Computed values

a-SiCN:H with 39 at.% H (modeled as Si₃₆N₂₂C₂₈H₅₄), reaction Si-N + HCl → Si-Cl + H-N of one molecule with one Si-N bond, one representative 1.77 Å bond, attacked Si coordinated by 3 N and 1 C, leaving N by 3 Si at 118° and 122° to that bond
functional: r²SCAN+rVV10
remark: this method missed its lab check on reaction energies; the glass is a bond-switching model
reaction Gibbs energy at 25 °C and 1 bar partial pressure of each gas: -0.19 eV
reaction Gibbs energy at 400 °C and 1 bar partial pressure of each gas: 0.40 eV
reaction Gibbs energy at 900 °C and 1 bar partial pressure of each gas: 1.16 eV

a-Si:H with C_H = 10 at.% (simulation cell: H₁₂Si₁₀₈), reaction Si-H + H2 → Si-H + H2 of one molecule with one Si-H bond, at one 1.5 Å bond picked for a low transition state, with the attacked Si bonded to 1 H and 3 Si, and the leaving H to 1 Si
functional: r²SCAN+rVV10
remark: this method missed its lab check on reaction energies; a learned potential made the glass; some cells of the glass have a lower form; an exchange, so it measures only a rearrangement of the glass
ΔrG at 25 °C and gas partial pressures of 1 bar each, with the by-product released as a gas: 0.00 eV
ΔrG at 400 °C and gas partial pressures of 1 bar each, with the by-product released as a gas: 0.00 eV
ΔrG at 900 °C and gas partial pressures of 1 bar each, with the by-product released as a gas: 0.00 eV

fluorosilicate glass (SiOF) with 7 atomic percent fluorine (model composition Si₃₆F₈O₆₈), reaction Si-F + HBr → Si-Br + HF of one molecule with one Si-F bond, for one typical Si–F bond of length 1.57 Å, with Si bound to 1 F and 3 O and the departing F bound to 1 Si
functional: r²SCAN+rVV10
remark: this method missed its lab check on reaction energies; the glass is a bond-switching model
ΔrG at 25 °C and gas partial pressures of 1 bar each, with the by-product released as a gas: 0.86 eV
ΔrG at 400 °C and gas partial pressures of 1 bar each, with the by-product released as a gas: 0.87 eV
ΔrG at 900 °C and gas partial pressures of 1 bar each, with the by-product released as a gas: 0.89 eV

porous OSG (SiCOH) with CH3/Si = 2/3 (Si₂₇C₁₈O₄₅H₅₄ cell), reaction Si-O + HF → Si-F + H-O of one molecule with one Si-O bond, attack on Si bonded to 3 O and 1 C, cleaving one typical 1.62 Å bond to O that bridges 2 Si at 141°
functional: r²SCAN+rVV10
remark: this method missed its lab check on reaction energies; the glass is a bond-switching model
reaction Gibbs energy at 25 °C and 1 bar partial pressure of each gas: 0.28 eV
reaction Gibbs energy at 400 °C and 1 bar partial pressure of each gas: 0.82 eV
reaction Gibbs energy at 900 °C and 1 bar partial pressure of each gas: 1.52 eV

non-crystalline SiOCN with 11 atom % H (represented by Si₄₀O₄₀N₁₈C₁₀H₁₄), reaction Si-O + H2O → Si-OH + H-O of one molecule with one Si-O bond, one bond selected for low ETS, r = 1.68 Å, θ(Si–O–Si) = 133°, nearest neighbors of attacked Si: 2 O and 2 C, of leaving O: 2 Si
functional: r²SCAN+rVV10
remark: this method missed its lab check on reaction energies; the glass is a bond-switching model; the attacked bond doesn't fully break
reaction Gibbs energy at 25 °C and 1 bar partial pressure of each gas: 0.78 eV
reaction Gibbs energy at 400 °C and 1 bar partial pressure of each gas: 1.40 eV
reaction Gibbs energy at 900 °C and 1 bar partial pressure of each gas: 2.20 eV

hydrogenated amorphous SiC with 42 atomic percent hydrogen (simulated as Si₄₀C₄₄H₆₀), reaction Si-Si + NH3 → Si-NH2 + H-Si of one molecule with one Si-Si bond, at one 2.39 Å bond picked for a low transition state, with the attacked Si bonded to 2 C and 2 Si, and the leaving Si to 1 H, 2 C and 1 Si at angles of 98°, 116° and 116° to the bond
functional: r²SCAN+rVV10
remark: this method missed its lab check on reaction energies; the glass is a bond-switching model
reaction Gibbs energy at 25 °C and 1 bar partial pressure of each gas: 0.38 eV
reaction Gibbs energy at 400 °C and 1 bar partial pressure of each gas: 0.97 eV
reaction Gibbs energy at 900 °C and 1 bar partial pressure of each gas: 1.71 eV

BPSG oxide with atomic ratios B/Si = 3/14 and P/Si = 2/14 (simulation cell Si₂₈B₆P₄O₇₅), reaction P=O + HF → P(F)-OH of one molecule with one P=O bond, at one 1.45 Å bond picked as typical, with the attacked P bonded to O at 1.45, O at 1.57, O at 1.57 and O at 1.58 Å, and the double bond's O to P at 1.45 Å, the 1st of 2 such
functional: r²SCAN+rVV10
remark: this method missed its lab check on reaction energies; the glass is a bond-switching model
reaction Gibbs energy at 25 °C and 1 bar partial pressure of each gas: 0.32 eV
reaction Gibbs energy at 400 °C and 1 bar partial pressure of each gas: 0.91 eV
reaction Gibbs energy at 900 °C and 1 bar partial pressure of each gas: 1.67 eV

a-SiCN:H with 21 at.% H (modeled as Si₄₆N₃₂C₂₆H₂₈), reaction Si-C + HF → Si-F + H-C of one molecule with one Si-C bond, one site picked for a low-lying product, d(Si–C) = 1.91 Å, attacked Si bound to 2 N + 2 C, leaving C to 1 H + 3 Si, ∠Si–C–X = 84°, 114°, 122°
functional: r²SCAN+rVV10
remark: this method missed its lab check on reaction energies; the glass is a bond-switching model; this glass's gap and easiest reactions may be those of defects
reaction Gibbs energy at 25 °C and 1 bar partial pressure of each gas: -1.81 eV
reaction Gibbs energy at 400 °C and 1 bar partial pressure of each gas: -1.20 eV
reaction Gibbs energy at 900 °C and 1 bar partial pressure of each gas: -0.41 eV

amorphous Si₃₆O₇₅H₆ cell representing SiO₂ with one OH per six silicon atoms, reaction Si-O + HF → Si-F + H-O of one molecule with one Si-O bond, breaking one 1.61 Å bond, chosen for its low saddle-point energy, between an attacked Si with 4 O ligands and a leaving O linking 2 Si at an angle of 130°
functional: r²SCAN+rVV10
remark: this method missed its lab check on reaction energies; the glass is a bond-switching model; the attacked bond doesn't fully break
reaction Gibbs energy at 25 °C and 1 bar partial pressure of each gas: 0.69 eV
reaction Gibbs energy at 400 °C and 1 bar partial pressure of each gas: 1.26 eV
reaction Gibbs energy at 900 °C and 1 bar partial pressure of each gas: 2.00 eV

amorphous Si2N2O, reaction Si-N + H2O → Si-OH + H-N of one molecule with one Si-N bond, at one 1.75 Å bond picked as typical, with the attacked Si bonded to 4 N, and the leaving N to 3 Si at angles of 109° and 121° to the bond
functional: r²SCAN+rVV10
remark: this method missed its lab check on reaction energies; a learned potential made the glass; the attacked bond doesn't fully break
reaction Gibbs energy at 25 °C and 1 bar partial pressure of each gas: 1.70 eV
reaction Gibbs energy at 400 °C and 1 bar partial pressure of each gas: 2.34 eV
reaction Gibbs energy at 900 °C and 1 bar partial pressure of each gas: 3.16 eV

silicon-rich a-SiN:H ([H] = 13 at.%, cell composition Si₅₂N₅₆H₁₆), reaction Si-Si + H2O → Si-OH + H-Si of one molecule with one Si-Si bond, single reaction site chosen for low ETS, 2.26 Å bond, first shell of attacked Si: 3 N and 1 Si, of leaving Si: 3 N and 1 Si, θ at the leaving atom = 96°, 109° and 122° relative to the bond
functional: r²SCAN+rVV10
remark: this method missed its lab check on reaction energies; the glass is a bond-switching model
reaction Gibbs energy at 25 °C and 1 bar partial pressure of each gas: -0.80 eV
reaction Gibbs energy at 400 °C and 1 bar partial pressure of each gas: -0.19 eV
reaction Gibbs energy at 900 °C and 1 bar partial pressure of each gas: 0.58 eV

carbon-bridged OSG (SiCOH) with bridging CH₂:O = 1:3 (model Si₃₂C₁₆O₄₈H₃₂), reaction Si-C + NH3 → Si-NH2 + H-C of one molecule with one Si-C bond, at a typical Si–C linkage of 1.87 Å, target Si bonded to 2 O and 2 C, leaving C to 2 H and 2 Si, with Si–C–X angles of 109°, 110° and 111°
functional: r²SCAN+rVV10
remark: this method missed its lab check on reaction energies; the glass is a bond-switching model
reaction Gibbs energy at 25 °C and 1 bar partial pressure of each gas: 0.63 eV
reaction Gibbs energy at 400 °C and 1 bar partial pressure of each gas: 1.20 eV
reaction Gibbs energy at 900 °C and 1 bar partial pressure of each gas: 1.92 eV

Si₃₂P₄O₇₄ model of phosphosilicate glass with one phosphorus atom per eight silicon atoms, reaction P-O + HCl → P-Cl + H-O of one molecule with one P-O bond, breaking one 1.6 Å bond, chosen for its low saddle-point energy, between an attacked P with 4 O ligands and a leaving O linking 2 P at an angle of 133°
functional: r²SCAN+rVV10
remark: this method missed its lab check on reaction energies; the glass is a bond-switching model
reaction Gibbs energy at 25 °C and 1 bar partial pressure of each gas: 1.34 eV
reaction Gibbs energy at 400 °C and 1 bar partial pressure of each gas: 1.94 eV
reaction Gibbs energy at 900 °C and 1 bar partial pressure of each gas: 2.72 eV

amorphous Al2O3, reaction Al-O + H2O → Al-OH + H-O of one molecule with one Al-O bond, at one 1.78 Å bond picked as typical, with the attacked Al bonded to 5 O, and the leaving O to 3 Al at angles of 129° and 136° to the bond
functional: r²SCAN+rVV10
remark: this method missed its lab check on reaction energies; a learned potential made the glass; other bonds change too; the search is unsure in glasses with a metal; the attacked bond doesn't fully break
reaction Gibbs energy at 25 °C and 1 bar partial pressure of each gas: 0.92 eV
reaction Gibbs energy at 400 °C and 1 bar partial pressure of each gas: 1.61 eV
reaction Gibbs energy at 900 °C and 1 bar partial pressure of each gas: 2.51 eV

hydrogenated amorphous silicon nitride (a-SiN:H, 20 at.% H, Si₄₄N₆₂H₂₆ supercell), reaction Si-N + H2O → Si-OH + H-N of one molecule with one Si-N bond, for one representative 1.76 Å Si–N bond, attacked Si coordinated by 4 N, leaving N by 3 Si, at 120° and 122° to the breaking bond
functional: r²SCAN+rVV10
remark: this method missed its lab check on reaction energies; the glass is a bond-switching model; other bonds change too; the attacked bond doesn't fully break
reaction Gibbs energy at 25 °C and 1 bar partial pressure of each gas: 1.97 eV
reaction Gibbs energy at 400 °C and 1 bar partial pressure of each gas: 2.65 eV
reaction Gibbs energy at 900 °C and 1 bar partial pressure of each gas: 3.54 eV

methylated silica glass (SiCOH) with three Si atoms per methyl group (simulation cell Si₃₀C₁₀O₅₅H₃₀), reaction Si-CH3 + H2 → Si-H + CH4 of one molecule with one Si-CH3 bond, one site picked for a low-lying product, d(Si–C) = 1.83 Å, attacked Si bound to 3 O + 1 C, leaving C to 3 H + 1 Si, ∠Si–C–X = 110°, 111°, 112°
functional: r²SCAN+rVV10
remark: this method missed its lab check on reaction energies; the glass is a bond-switching model
ΔrG at 25 °C and gas partial pressures of 1 bar each, with the by-product released as a gas: -0.06 eV
ΔrG at 400 °C and gas partial pressures of 1 bar each, with the by-product released as a gas: -0.10 eV
ΔrG at 900 °C and gas partial pressures of 1 bar each, with the by-product released as a gas: -0.10 eV

La₂Si₂O₇ (amorphous), reaction Si-O + H2O → Si-OH + H-O of one molecule with one Si-O bond, one reaction site chosen for a low transition state: 1.59 Å bond, attacked Si 4-fold coordinated by O, leaving O linked to 1 Si and 2 La, making angles of 105° and 141° with the bond
functional: r²SCAN+rVV10
remark: this method missed its lab check on reaction energies; a learned potential made the glass; other bonds change too; the search is unsure in glasses with a metal; the attacked bond doesn't fully break
reaction Gibbs energy at 25 °C and 1 bar partial pressure of each gas: 0.16 eV
reaction Gibbs energy at 400 °C and 1 bar partial pressure of each gas: 0.82 eV
reaction Gibbs energy at 900 °C and 1 bar partial pressure of each gas: 1.66 eV

non-crystalline SiBCN with 8 atom % H (represented by Si₂₈B₂₄N₅₄C₈H₁₀), reaction Si-C + HBr → Si-Br + H-C of one molecule with one Si-C bond, at one 1.77 Å bond picked for a low product, with the attacked Si bonded to 2 N and 1 C, and the leaving C to 1 B and 2 Si at angles of 110° and 117° to the bond
functional: r²SCAN+rVV10
remark: this method missed its lab check on reaction energies; the glass is a bond-switching model; other bonds change too; this glass's gap and easiest reactions may be those of defects; the molecule splits at another bond first; the attacked bond doesn't fully break
reaction Gibbs energy at 25 °C and 1 bar partial pressure of each gas: -2.05 eV
reaction Gibbs energy at 400 °C and 1 bar partial pressure of each gas: -1.43 eV
reaction Gibbs energy at 900 °C and 1 bar partial pressure of each gas: -0.61 eV

OSG network (SiCOH) of composition Si₂₂C₂₂O₃₃H₆₆ with as many CH3 groups as silicon atoms, reaction Si-O + H2 → Si-H + H-O of one molecule with one Si-O bond, single site chosen for low product energy, bond length: 1.63 Å, attacked Si coordination: 3 O + 1 C, leaving O coordination: 2 Si, bond angle at that O: 135°
functional: r²SCAN+rVV10
remark: this method missed its lab check on reaction energies; the glass is a bond-switching model
reaction Gibbs energy at 25 °C and 1 bar partial pressure of each gas: 1.35 eV
reaction Gibbs energy at 400 °C and 1 bar partial pressure of each gas: 1.82 eV
reaction Gibbs energy at 900 °C and 1 bar partial pressure of each gas: 2.45 eV